Crystal, Symmetry, Case, Method, Remark, Result
bond-breaking step Ir(CH2CHCH2)3* → Ir(CH2CHCH2)2(CH2CHCH)* + hydrogen adatom on iridium (111) with a preadsorbed CO density of 5.6 nm⁻², -, surface cell area 1.61 nm², optB88-vdW//rev-vdW-DF2, "the same calculation in rev-vdW-DF2 missed its lab check on clean surfaces' barriers; the barrier may be too high, as the path starts above the reactants' lowest state", activation barrier relative to the adsorbed reactant 0.93 eV
clean (111) surface of palladium, -, "O atom (bonded to H and C, and to Pd of the surface) of intact adsorbed MeOH, surface coverage 0.95 nm⁻²", r²SCAN ΔSCF on r²SCAN+rVV10 geometries, not checked against measurements, "core-level O 1s binding-energy shift (relative to O bonded to H and C in gaseous MeOH, after adding the adsorbate-free surface's work function) -1.21 eV; initial-state part of the O 1s shift (relative to O bonded to H and C in gaseous MeOH, after adding the adsorbate-free surface's work function) 2.10 eV; final-state (screening) part of the O 1s shift (relative to O bonded to H and C in gaseous MeOH, after adding the adsorbate-free surface's work function) -3.31 eV"
Mo2N, #141, lithium interstitial migration, RPBE on r²SCAN geometries, "not checked against measurements; the host's order may not be its lowest; the perfect host can distort, which makes this less sure", "activation energy for migration in three dimensions 0.09 eV; transition-state solution energy of Li, highest saddle, vs. elemental bulk Li 3.19 eV"
h-BN, #194, "C_B-C_B, at the measured lattice, charge +1, spin 1/2, about C2v symmetry, nucleus: N with 1 C at 1.39 Å and 2 B at 1.47 to 1.48 Å, 1.39 Å from the atom with the most spin, mean of 2 alike", HSE06, -, nitrogen-14 hyperfine interaction tensor eigenvalue closest to zero 0.21 MHz; ¹⁴N principal hyperfine coupling constant (middle by magnitude) -5.18 MHz; largest-magnitude principal value of the ¹⁴N hyperfine tensor -5.27 MHz; part of the ¹⁴N hyperfine constant a_iso due to core-electron spin polarization -1.04 MHz
the gas-phase ligand exchange Cu(iPr-amd) + BCl3 → CuCl + BCl2N(C(CH3)(NCH(CH3)2))(CH(CH3)2), -, "iPr-amd: N,N'-diisopropylacetamidinate", ωB97X-D3(BJ), -, "reaction entropy ΔSr (298 K, 1 bar) -18.2 J/(mol K); ΔZPE of reaction 5.8 kJ/mol"
a-In-Ga-O (cation ratio In:Ga = 1:5), -, "O atom (bonded to 3 Ga; 2.15 Å from the defect) at an O vacancy (charge +2; the missing O was bonded to 1 In and 2 Ga; nearest metals Ga at 2.4 Å, Ga at 2.6 Å, In at 2.6 Å, In at 3.0 Å and Ga at 3.1 Å)", LAK on r²SCAN geometries, such values missed their lab check; a learned potential made the glass; includes a lasting rearrangement of the glass, ¹⁷O QCC (C_Q) 5.29 MHz
monoclinic ZrO2, P21/c, "C on O's site next to Sc on Zr's site, charge +1, spin 1, on the O site with 3 Zr at a mean 2.09 Å, about C1 symmetry, nucleus: O with 4 Zr at 2.12 to 2.33 Å, 2.59 Å from the atom with the most spin", r²SCAN on HSE06 geometries, in a test radical the isotropic part was over 25% off the all-electron value, Fermi contact hyperfine coupling a_iso of ¹⁷O -12.5 MHz; anisotropic part b of the ¹⁷O hyperfine interaction (A∥ = a_iso + 2b) -2.92 MHz
polar orthorhombic HfO2, #29, "As_O, 4a site, nearest neighbours 3 Hf + 1 O, d_avg = 2.21 Å", DD-RSH-CAM, a further charge may be stable; this method missed its lab check, maximum stable charge state 7 e